HSEsol predicts that AgGaCl$_{4}$ [No. 2] has a calculated band gap of 4.50 eV. MS0 gives C$_{9}$H$_{9}$ClO$_{3}$ [No. 4] (remark: doubtful) an average electron effective mass of 6.76 m_e. r2SCAN gives Ti$_{2}$ZnN [No. 166] a mean atomic volume of 13.0 Å^3/atom. PBEsol gives BeCd$_{4}$S$_{5}$ [No. 160] a ΔH$_{f}$ of -0.62 eV per atom. r²SCAN+D3(BJ) predicts that Nb$_{2}$Se [No. 129] ((001)-plane biaxial strain: +1%) has a strain along the (001) plane normal of -0.689 %. PBEsol predicts that Sr4N4ClF [C2] has a DOS within ~0.2 eV of E$_{F}$ of 0.385 states/eV per atom. PBEsol gives NiB$_{4}$ [No. 166] a ΔH$_{f}$ of -0.06 eV per atom. BEEF-vdW gives InGa$_{3}$Tl$_{4}$Se$_{8}$ [No. 156] (remark: doubtful: it includes the strain energy of another functional's geometry) a ΔH$_{f}$ of -0.29 eV per atom. OFR2 predicts that Fe7Al [Fm-3m] (on the lattice of Ni7Al) has a magnetic moment of 1.88 μ_B/atom. optB86b-vdW gives W$_{18}$O$_{49}$ [No. 10] ((001)-plane biaxial strain: -0.75%) a calculated band gap of 0.00 eV. LDA+SOC predicts that O [P42/mnm] (at 3 GPa) has a magnetic moment of 1.00 μ_B/atom. PBEsol predicts that Mg$_{2}$CdSnSe$_{4}$ [No. 25] has a ρ of 5.504 g/cm3, an average nearest-neighbor distance of 2.759 angstrom, an a-axis length of 3.969 angstrom, a b lattice parameter of 5.665 angstrom, a c-axis length of 7.994 angstrom and an average distance from the Cd site to its 6 nearest neighbors of 2.857 angstrom. PBEsol+DMFT gives Na$_{2}$CuSbS$_{4}$ [No. 38] a highest long-lived on-site d-electron moment in the paramagnetic (PM) phase of 0.062 μB, a largest instantaneous d-shell magnetic moment of 0.421 μB and a m*/m$_{band}$ of 1.019. PBEsol gives Sr$_{2}$Co$_{3}$Sb$_{4}$ [No. 115] a mean atomic volume of 22.3 Å^3/atom. r2SCAN gives CuSiO$_{3}$ [No. 148] a magnetic moment of 0.20 μ_B/atom. PBEsol predicts that HfTiVN$_{4}$ [No. 36] (remark: without LO-TO splitting) has a highest-frequency Γ mode without LO–TO splitting of 735 cm^-1. r2SCAN gives AgCdGaTe$_{3}$ [No. 9] a ΔH$_{f}$ of -0.40 eV per atom. WC predicts that MgHgPb$_{2}$As$_{4}$ [No. 82] has a ΔH$_{f}$ of 0.00 eV per atom. MACE-MPA-0 (machine-learned potential) predicts that Ca2CdPBi [Cmc21] (remark: without LO-TO splitting) has a highest-frequency Γ mode without LO–TO splitting of 235 cm^-1. PBEsol predicts that chalcopyrite CdSiAs$_{2}$ (uniaxial [001] strain of +2%, laterally clamped) has an average electron effective mass of 0.04 m_e. r2SCAN gives Ga$_{3}$Al$_{3}$As$_{2}$Sb$_{4}$ [No. 156] ((10$\bar{1}$0)-plane biaxial strain: -2.4%) an E$_{strained}$ − E$_{unstrained}$ of 12.51 meV per atom and a mean in-plane normal stress in the tension-positive convention of -3.180 GPa. HSE06+D3 gives SiP$_{2}$O$_{6}$F$_{2}$ [No. 147] ((0001)-plane biaxial strain: +1.5%) a calculated min. direct gap of 8.652 eV, an E$_{strained}$ − E$_{unstrained}$ of 1.843 meV per atom and a mean in-plane normal stress in the tension-positive convention of 1.977 GPa. BLYP gives Cr$_{2}$GaC MAX phase a DOS within ~0.2 eV of E$_{F}$ of 0.993 states/eV per atom. PBEsol predicts that ZrTiPd2Si4 [Pm] has a DOS within ~0.2 eV of E$_{F}$ of 0.413 states/eV per atom.